DFT results

Crystal  Space group  System  Theory  Remark  Result
A15 Ta3Au  Pm-3n  Co substituting for Ta, 1 in 24  r2SCAN  -  N(E) within ~0.4 eV of E_F 0.995 states/eV per atom
Ag2AlTe3  Cc  neutral Te vacancy (site 3 of 3), 36-atom cell  HSE06  -  N(E) within ~0.4 eV of E_F 0.360 states/eV per atom
TiIn3  I4/mmm  neutral C interstitial, 36-atom cell  HSE06  -  N(E) within ~0.4 eV of E_F 0.337 states/eV per atom
Co2Ni2PdSi10  Imm2  -  r2SCAN  -  N(E) within ~0.4 eV of E_F 0.169 states/eV per atom; ΔE_mix vs. Immm Co2Ni3Si10 and Immm Co2Pd3Si10 9.741 meV atom⁻¹
In7Al  Fm-3m  thallium incorporated on the indium sublattice (Tl_{In}) (next to 12 In), 1 in 28  r2SCAN  doubtful  N(E) within ~0.4 eV of E_F 0.551 states/eV per atom
Pt3Cu2Al2  R3m  -  r2SCAN  -  N(E) within ~0.4 eV of E_F 0.419 states/eV per atom
La6BiAs3Te2  P-1  neutral Te-on-As antisite (site 2 of 2), 36-atom cell  TM  -  N(E) within ~0.4 eV of E_F 0.404 states/eV per atom
CuZn2Al  I4/mmm  neutral vacant zinc site (Vac_{Zn}), 36-atom cell  HSE06  -  N(E) within ~0.4 eV of E_F 0.284 states/eV per atom
Hf3W3C4Si2  P3m1  Nb substituting for Hf (site 2 of 3), 16.7% Nb  HSE06  -  N(E) within ~0.4 eV of E_F 0.334 states/eV per atom
Ca2TiPt3Si4  P-4m2  neutral vacant platinum site (Vac_{Pt}) (4-fold site), 30-atom cell  PBEsol  -  N(E) within ~0.4 eV of E_F 0.508 states/eV per atom
PtSTe  Pm  -  HSE06+D3(BJ)  -  N(E) within ~0.4 eV of E_F 0.231 states/eV per atom
VPd6Sb  P4/mmm  neutral antisite antimony on the vanadium sublattice (Sb_{V}), 32-atom cell  HSE06  -  N(E) within ~0.4 eV of E_F 0.308 states/eV per atom; spin polarisation near the Fermi level 14.99 %; net spin magnetic moment per cell 6.679 Bohr magnetons; maximum site-projected spin moment 2.089 Bohr magnetons
Hf3Zr3In  P6_3/m  scandium incorporated on the zirconium sublattice (Sc_{Zr}), 1 in 12  PBEsol  -  N(E) within ~0.4 eV of E_F 1.050 states/eV per atom
ScSe  P6_3/mmc  neutral vacant scandium site (Vac_{Sc}), 32-atom cell  PBEsol  -  N(E) within ~0.4 eV of E_F 0.448 states/eV per atom
Nb3Ti5C8  R3m  boron incorporated on the carbon sublattice (B_{C}) (site 2 of 8), 4.17% B  PBEsol  -  N(E) within ~0.4 eV of E_F 0.269 states/eV per atom
VPt14Zn  P4/mmm  -  HSE06  -  N(E) within ~0.4 eV of E_F 0.782 states/eV per atom
V2Pt2S3Se5  P1  -  rVV10  doubtful: the moment doesn't fit the electron count, so bands are partly filled on this k-mesh  N(E) within ~0.4 eV of E_F 0.447 states/eV per atom; spin polarisation near the Fermi level 53.59 %; maximum site-projected spin moment 0.996 Bohr magnetons
Co5Ga3  Cmmm  neutral vacant cobalt site (Vac_{Co}) (site 2 of 3), 32-atom cell  r2SCAN  -  N(E) within ~0.4 eV of E_F 0.573 states/eV per atom; spin polarisation near the Fermi level -30.27 %; net spin magnetic moment per cell 22.93 Bohr magnetons; maximum site-projected spin moment 2.178 Bohr magnetons
HfZr5N5  C2/m  -  PBEsol  -  N(E) within ~0.4 eV of E_F 0.373 states/eV per atom; polycrystalline shear modulus in the Voigt-Reuss-Hill approximation 130.2 GPa; VRH-averaged elastic modulus E 330.5 GPa; Voigt-Reuss-Hill Poisson ratio ν_VRH 0.269; polycrystalline P-wave velocity 7.040 km s⁻¹; transverse acoustic velocity v_T in polycrystalline form 3.959 km s⁻¹
YB4  P4/mbm  -  BEEF-vdW  -  N(E) within ~0.4 eV of E_F 0.118 states/eV per atom
FeCoPd2P2  P-4m2  -  AM05  -  N(E) within ~0.4 eV of E_F 0.606 states/eV per atom
Zr5AgSn3  P6_3/mcm  -  rMGGAC  -  N(E) within ~0.4 eV of E_F 0.655 states/eV per atom
Nb2MoSi2  P4/mbm  -  vdW-DF2  -  N(E) within ~0.4 eV of E_F 0.683 states/eV per atom
Ni3Si4  P-1  neutral Si vacancy (6-fold site), 35-atom cell  PBEsol  -  N(E) within ~0.4 eV of E_F 0.374 states/eV per atom
Ba2Pd3In  R-3m  neutral interstitial nitrogen atom (N_{i}), 24-atom cell  r2SCAN  -  N(E) within ~0.4 eV of E_F 0.456 states/eV per atom
BaMgAgGa  R3m  neutral Mg-on-Ag antisite, 32-atom cell  r2SCAN+D3(BJ)  -  N(E) within ~0.4 eV of E_F 0.594 states/eV per atom
W3VS4Se4  P3m1  neutral Se vacancy (site 3 of 4), 36-atom cell  rVV10  -  N(E) within ~0.4 eV of E_F 0.169 states/eV per atom; spin polarisation near the Fermi level -29.44 %; net spin magnetic moment per cell 2.62 Bohr magnetons; maximum site-projected spin moment 0.797 Bohr magnetons
Ti2Mo  I4/mmm  -  r2SCAN+SOC  -  N(E) within ~0.4 eV of E_F 1.435 states/eV per atom
Ce2CoIr3B4C2  C222  -  SG4  -  N(E) within ~0.4 eV of E_F 1.036 states/eV per atom; ΔE_mix vs. I4/mmm CeIr2B2C and I4/mmm CeCo2B2C 0.609 meV atom⁻¹
Hf3Zr2N5  I4/mmm  C substituting for N (next to 1 Hf and 5 Zr), 1 in 25  r2SCAN  -  N(E) within ~0.4 eV of E_F 0.312 states/eV per atom
Ca3Cu4Ga4  I-43m  -  r2SCAN+D4  -  N(E) within ~0.4 eV of E_F 0.417 states/eV per atom
TaCu3Zn2  P4/mmm  neutral Ta vacancy, 24-atom cell  HISS  -  N(E) within ~0.4 eV of E_F 0.336 states/eV per atom